Calculated properties

Task: estimate the ωB97M-V/SMD//B3LYP-D4 with no outer waters result for the aqueous conversion of [WF4(H2O)2] (octahedral, triplet) to [WF4(H2O)3] (capped trigonal prismatic, triplet) (balanced by liquid water) (remark: not checked against measurements).
Answer: standard free energy change ΔG° at 25 °C 41.7 kJ/mol

Task: estimate the r²SCAN-D4/SMD//B3LYP-D4 with no outer waters result for the aqueous conversion of [Ru(C2H3O2)(OH)(H2O)4] (octahedral, singlet, ligand bound by 1 carboxyl O) to [Ru(C2H3O2)(OH)(H2O)3] (octahedral, singlet, ligand bound by 2 carboxyl O) (balanced by liquid water; ligand, in any protonation state: acetate) (remark: not checked against measurements).
Answer: standard free energy change ΔG° at 25 °C 5.7 kJ/mol

Task: estimate the PBE0-D3(BJ)/SMD//B3LYP-D4 with no outer waters result for the aqueous conversion of [Hf(HPO4)(OH)(H2O)4]⁺ (pentagonal bipyramidal, singlet, ligand bound by 2 phosphoryl O, protonated at phosphoryl O) to [Hf(H2PO4)(OH)2(H2O)4]⁺ (pentagonal bipyramidal, singlet, ligand bound by 1 phosphoryl O, protonated at phosphoryl O ×2) (balanced by liquid water; ligand, in any protonation state: phosphate) (remark: not checked against measurements).
Answer: standard free energy change ΔG° at 25 °C 13.1 kJ/mol

Q: What does r²SCAN-D4/SMD//B3LYP-D4 with no outer waters give for the aqueous conversion of [MoOF(OH)3(H2O)]⁻ (distorted octahedral, doublet) to [MoOF(OH)3]⁻ (square pyramidal, doublet) (balanced by liquid water) (remark: not checked against measurements)?
A: The standard free energy change ΔG° at 25 °C is -15.8 kJ/mol.

Q: What does LC-ωPBE-D3(BJ)/SMD//B3LYP-D4 with no outer waters give for the aqueous conversion of [TeOF(OH)2]⁻ (seesaw, singlet) to [TeF(OH)4]⁻ (square pyramidal, singlet) (balanced by liquid water) (remark: not checked against measurements)?
A: The standard free energy change ΔG° at 25 °C is 29.5 kJ/mol.

Task: estimate the r²SCAN-D4/SMD//B3LYP-D4 with no outer waters result for the aqueous conversion of [WO2(H3SiO4)2(OH)]⁻ (distorted trigonal bipyramidal, singlet, ligand bound by 2 O, protonated at O ×6) to [WO2(H3SiO4)2(OH)(H2O)]⁻ (octahedral, singlet, ligand bound by 2 O, protonated at O ×6) (balanced by liquid water; ligand, in any protonation state: silicate) (remark: not checked against measurements).
Answer: standard free energy change ΔG° at 25 °C 8.9 kJ/mol

Q: What does LC-ωPBE-D3(BJ)/SMD//B3LYP-D4 with no outer waters give for the aqueous conversion of [Co(C8H4O4)(H2O)5] (octahedral, quartet, ligand bound by 1 carboxyl O) to [Co(C8H4O4)(H2O)4] (octahedral, quartet, ligand bound by 2 carboxyl O) (balanced by liquid water; ligand, in any protonation state: phthalate) (remark: not checked against measurements)?
A: The standard free energy change ΔG° at 25 °C is 4.6 kJ/mol.

Q: What does PBE0-D3(BJ)/SMD//B3LYP-D4 with no outer waters give for the aqueous conversion of [Co(C6H4O7)(H2O)3]⁻ (octahedral, singlet, ligand bound by 1 alcohol O and 2 carboxyl O) to [Co(C6H5O7)(OH)(H2O)2]⁻ (octahedral, singlet, ligand bound by 1 alcohol O and 2 carboxyl O, protonated at carboxyl O) (balanced by liquid water; ligand, in any protonation state: citrate) (remark: not checked against measurements)?
A: The standard free energy change ΔG° at 25 °C is -2.5 kJ/mol.

Q: What does r²SCAN-D4/SMD//B3LYP-D4 with no outer waters give for the aqueous conversion of [Ga(C6H6NO6)(H2O)2] (octahedral, singlet, ligand bound by 1 amine N and 3 carboxyl O) to [Ga(C6H6NO6)(H2O)] (trigonal bipyramidal, singlet, ligand bound by 1 amine N and 3 carboxyl O) (balanced by liquid water; ligand, in any protonation state: nitrilotriacetate) (remark: not checked against measurements)?
A: The standard free energy change ΔG° at 25 °C is 15.0 kJ/mol.

Task: estimate the PBE0-D3(BJ)/SMD//B3LYP-D4 with no outer waters result for the aqueous conversion of [AsO(C2H3O2)2(OH)2]⁻ (trigonal bipyramidal, singlet, ligand bound by 2 carboxyl O) to [AsO2(C2H3O2)2]⁻ (tetrahedral, singlet, ligand bound by 2 carboxyl O) (balanced by liquid water; ligand, in any protonation state: acetate) (remark: not checked against measurements).
Answer: standard free energy change ΔG° at 25 °C 16.7 kJ/mol

Q: What does LC-ωPBE-D3(BJ)/SMD//B3LYP-D4 with no outer waters give for the aqueous conversion of [Ni(HO2)(H2O2)(O2)(H2O)3] (octahedral, quartet, ligand bound by 2 O and 1 OH, protonated at O ×2 and coordinated O) to [Ni(HO2)(H2O2)(O2)(H2O)2] (square pyramidal, doublet, ligand bound by 2 O and 1 OH, protonated at O ×2 and coordinated O) (balanced by liquid water; ligand, in any protonation state: peroxide) (remark: not checked against measurements; a ligand is largely a radical, so the oxidation state is only formal)?
A: The standard free energy change ΔG° at 25 °C is 23.5 kJ/mol.

Task: estimate the r²SCAN-D4/SMD//B3LYP-D4 with no outer waters result for the aqueous conversion of [Cu(C2H6O2)(H2O)2]⁺ (distorted T-shaped, singlet, ligand bound by 1 alcohol OH, protonated at alcohol O and coordinated alcohol O) to [Cu(C2H6O2)(H2O)]⁺ (T-shaped, singlet, ligand bound by 2 alcohol OH, protonated at coordinated alcohol O ×2) (balanced by liquid water; ligand, in any protonation state: ethylene glycol) (remark: not checked against measurements).
Answer: standard free energy change ΔG° at 25 °C -1.6 kJ/mol

Task: estimate the r²SCAN-D4/SMD//B3LYP-D4 with no outer waters result for the aqueous conversion of [Ag(C2O4)(OH)]²⁻ (linear, singlet, ligand bound by 1 carboxyl O) to [Ag(C2O4)(OH)]²⁻ (T-shaped, singlet, ligand bound by 2 carboxyl O) (ligand, in any protonation state: oxalate) (remark: not checked against measurements).
Answer: standard free energy change ΔG° at 25 °C 8.2 kJ/mol

Q: What does LC-ωPBE-D3(BJ)/SMD//B3LYP-D4 with no outer waters give for the aqueous conversion of [B(C2H4NO2)(C2H5NO2)(OH)2] (tetrahedral, singlet, ligand bound by 1 amine N and 1 carboxyl O, protonated at amine N) to [B(C2H4NO2)2(OH)] (tetrahedral, singlet, ligand bound by 2 amine N and 1 carboxyl O) (balanced by liquid water; ligand, in any protonation state: glycinate) (remark: not checked against measurements)?
A: The standard free energy change ΔG° at 25 °C is -6.5 kJ/mol.

Task: estimate the PBE0-D3(BJ)/SMD//B3LYP-D4 with no outer waters result for the aqueous conversion of [Ce(NO3)(H2O)8]³⁺ (tricapped trigonal prismatic, singlet, ligand bound by 1 O) to [Ce(NO3)(H2O)7]³⁺ (capped square antiprismatic, singlet, ligand bound by 2 O) (balanced by liquid water; ligand, in any protonation state: nitrate) (remark: not checked against measurements).
Answer: standard free energy change ΔG° at 25 °C -18.3 kJ/mol

Q: What does ωB97M-V/SMD//B3LYP-D4 with 12 explicit outer waters and a learned potential's vibrations give for the aqueous conversion of [ReO3(C6H5O2)(H2O)] (octahedral, singlet, ligand bound by 1 phenolic O and 1 phenolic OH, protonated at coordinated phenolic O) to [ReO3(C6H5O2)] (trigonal bipyramidal, singlet, ligand bound by 1 phenolic O and 1 phenolic OH, protonated at coordinated phenolic O) (balanced by liquid water; ligand, in any protonation state: catecholate) (remark: not checked against measurements; unsure by about 10 kJ/mol; a species often fell apart among outer waters)?
A: The standard free energy change ΔG° at 25 °C is 29.0 kJ/mol.

Q: What does r²SCAN-D4/SMD//B3LYP-D4 with no outer waters give for the aqueous conversion of [CuF(H2O)5]²⁺ (octahedral, triplet) to [CuF(H2O)5]²⁺ (octahedral, singlet) (remark: not checked against measurements)?
A: The standard free energy change ΔG° at 25 °C is 74.4 kJ/mol.

Q: What does ωB97M-V/SMD//B3LYP-D4 with no outer waters give for the aqueous conversion of [Sr(NO3)(OH)(H2O)6] (distorted dodecahedral, singlet, ligand bound by 1 O) to [Sr(NO3)(OH)(H2O)5] (capped trigonal prismatic, singlet, ligand bound by 1 O) (balanced by liquid water; ligand, in any protonation state: nitrate) (remark: not checked against measurements)?
A: The standard free energy change ΔG° at 25 °C is -15.9 kJ/mol.

Task: estimate the LC-ωPBE-D3(BJ)/SMD//B3LYP-D4 with no outer waters result for the aqueous conversion of [Co(HSO4)(H2O)5]²⁺ (octahedral, singlet, ligand bound by 1 sulfuryl O, protonated at sulfuryl O) to [Co(HSO4)(H2O)5]²⁺ (octahedral, quintet, ligand bound by 1 sulfuryl O, protonated at sulfuryl O) (ligand, in any protonation state: sulfate) (remark: not checked against measurements).
Answer: standard free energy change ΔG° at 25 °C 45.6 kJ/mol

Q: What does LC-ωPBE-D3(BJ)/SMD//B3LYP-D4 with no outer waters give for the aqueous conversion of [NbO(C3H2O4)(C3H3O4)(H2O)2] (distorted pentagonal bipyramidal, singlet, ligand bound by 4 carboxyl O, protonated at carboxyl O) to [NbO(C3H3O4)(C3H4O4)(OH)2] (octahedral, singlet, ligand bound by 3 carboxyl O, protonated at carboxyl O ×3) (balanced by liquid water; ligand, in any protonation state: malonate) (remark: not checked against measurements)?
A: The standard free energy change ΔG° at 25 °C is 2.6 kJ/mol.

Task: estimate the r²SCAN-D4/SMD//B3LYP-D4 with no outer waters result for the aqueous conversion of [Bi(H3SiO4)2(H2O)3]⁺ (roughly square pyramidal, singlet, ligand bound by 2 O, protonated at O ×6) to [Bi(H3SiO4)2(H2O)4]⁺ (octahedral, singlet, ligand bound by 2 O, protonated at O ×6) (balanced by liquid water; ligand, in any protonation state: silicate) (remark: not checked against measurements).
Answer: standard free energy change ΔG° at 25 °C 11.9 kJ/mol

Q: What does ωB97M-V/SMD//B3LYP-D4 with no outer waters give for the aqueous conversion of [CeBr(H2O)8]³⁺ (tricapped trigonal prismatic, singlet) to [CeBr(H2O)7]³⁺ (square antiprismatic, singlet) (balanced by liquid water) (remark: not checked against measurements)?
A: The standard free energy change ΔG° at 25 °C is 3.3 kJ/mol.

Q: What does LC-ωPBE-D3(BJ)/SMD//B3LYP-D4 with no outer waters give for the aqueous conversion of [Zr(C3H2O4)(OH)(H2O)4]⁺ (distorted pentagonal bipyramidal, singlet, ligand bound by 2 carboxyl O) to [Zr(C3H2O4)(OH)(H2O)5]⁺ (dodecahedral, singlet, ligand bound by 2 carboxyl O) (balanced by liquid water; ligand, in any protonation state: malonate) (remark: not checked against measurements)?
A: The standard free energy change ΔG° at 25 °C is 23.0 kJ/mol.

Q: What does ωB97M-V/SMD//B3LYP-D4 with no outer waters give for the aqueous conversion of [Y(C2H7O7P2)(H2O)6]²⁺ (square antiprismatic, singlet, ligand bound by 2 phosphoryl O, protonated at alcohol O and phosphoryl O ×3) to [Y(C2H7O7P2)(H2O)8]²⁺ (capped square antiprismatic, singlet, ligand bound by 1 phosphoryl O, protonated at alcohol O and phosphoryl O ×3) (balanced by liquid water; ligand, in any protonation state: 1-hydroxyethane-1,1-diphosphonate) (remark: not checked against measurements)?
A: The standard free energy change ΔG° at 25 °C is 29.0 kJ/mol.

Task: estimate the r²SCAN-D4/SMD//B3LYP-D4 with no outer waters result for the aqueous conversion of [Cd(C2H8N2)(OH)(H2O)2]⁺ (distorted trigonal bipyramidal, singlet, ligand bound by 2 amine N) to [Cd(C2H8N2)(OH)(H2O)]⁺ (tetrahedral, singlet, ligand bound by 2 amine N) (balanced by liquid water; ligand, in any protonation state: ethylenediamine) (remark: not checked against measurements).
Answer: standard free energy change ΔG° at 25 °C -0.2 kJ/mol

Q: What does r²SCAN-D4/SMD//B3LYP-D4 with no outer waters give for the aqueous conversion of [Y(C2H4O7P2)(H2O)4]⁻ (capped trigonal prismatic, singlet, ligand bound by 3 phosphoryl O, protonated at alcohol O) to [Y(C2H5O7P2)(OH)(H2O)6]⁻ (dodecahedral, singlet, ligand bound by 1 phosphoryl O, protonated at alcohol O and phosphoryl O) (balanced by liquid water; ligand, in any protonation state: 1-hydroxyethane-1,1-diphosphonate) (remark: not checked against measurements)?
A: The standard free energy change ΔG° at 25 °C is 31.0 kJ/mol.

Task: estimate the r²SCAN-D4/SMD//B3LYP-D4 with no outer waters result for the aqueous conversion of [Ce(H2PO4)2(H2O)7]²⁺ (tricapped trigonal prismatic, singlet, ligand bound by 2 phosphoryl O, protonated at phosphoryl O ×4) to [Ce(H2PO4)(H3PO4)(OH)(H2O)5]²⁺ (dodecahedral, singlet, ligand bound by 2 phosphoryl O, protonated at phosphoryl O ×5) (balanced by liquid water; ligand, in any protonation state: phosphate) (remark: not checked against measurements).
Answer: standard free energy change ΔG° at 25 °C -2.1 kJ/mol

Task: estimate the LC-ωPBE-D3(BJ)/SMD//B3LYP-D4 with no outer waters result for the aqueous conversion of [Mn(C3H4N2)2(H2O)5]²⁺ (pentagonal bipyramidal, sextet, ligand bound by 2 ring N, protonated at ring N ×2) to [Mn(C3H4N2)2(H2O)3]²⁺ (trigonal bipyramidal, sextet, ligand bound by 2 ring N, protonated at ring N ×2) (balanced by liquid water; ligand, in any protonation state: pyrazole) (remark: not checked against measurements).
Answer: standard free energy change ΔG° at 25 °C -17.9 kJ/mol

Task: estimate the ωB97M-V/SMD//B3LYP-D4 with no outer waters result for the aqueous conversion of [Ce(C4H4O6)(OH)(H2O)4]⁺ (dodecahedral, singlet, ligand bound by 1 alcohol OH and 2 carboxyl O, protonated at alcohol O and coordinated alcohol O) to [Ce(C4H4O6)(OH)(H2O)4]⁺ (pentagonal bipyramidal, singlet, ligand bound by 1 alcohol O and 1 carboxyl O, protonated at alcohol O and carboxyl O) (ligand, in any protonation state: L-tartrate) (remark: not checked against measurements).
Answer: standard free energy change ΔG° at 25 °C 9.1 kJ/mol

Q: What does ωB97M-V/SMD//B3LYP-D4 with 12 explicit outer waters and a learned potential's vibrations give for the aqueous conversion of [CrO3(C2H4O2)] (tetrahedral, singlet, ligand bound by 1 carboxyl O, protonated at carboxyl O) to [CrO3(C2H4O2)(H2O)] (trigonal bipyramidal, singlet, ligand bound by 1 carboxyl O, protonated at carboxyl O) (balanced by liquid water; ligand, in any protonation state: acetate) (remark: not checked against measurements; unsure by about 10 kJ/mol; a species may have a lower form)?
A: The standard free energy change ΔG° at 25 °C is 15.0 kJ/mol.

Q: What does ωB97M-V/SMD//B3LYP-D4 with 12 explicit outer waters and a learned potential's vibrations give for the aqueous conversion of [Zr(C6H8N3O2)(OH)3(H2O)] (capped octahedral, singlet, ligand bound by 1 amine N, 1 carboxyl O and 1 ring N, protonated at ring N) to [Zr(C6H8N3O2)(OH)3] (octahedral, singlet, ligand bound by 1 amine N, 1 carboxyl O and 1 ring N, protonated at ring N) (balanced by liquid water; ligand, in any protonation state: L-histidinate) (remark: not checked against measurements; unsure by about 10 kJ/mol)?
A: The standard free energy change ΔG° at 25 °C is 23.0 kJ/mol.

Task: estimate the ωB97M-V/SMD//B3LYP-D4 with 12 explicit outer waters and a learned potential's vibrations result for the aqueous conversion of [Hg(CH2N5)2(H2O)3] (square pyramidal, singlet, ligand bound by 2 ring N) to [Hg(CH2N5)2(H2O)] (T-shaped, singlet, ligand bound by 2 ring N) (balanced by liquid water; ligand, in any protonation state: 5-aminotetrazolate) (remark: not checked against measurements; unsure by about 10 kJ/mol).
Answer: standard free energy change ΔG° at 25 °C 21.0 kJ/mol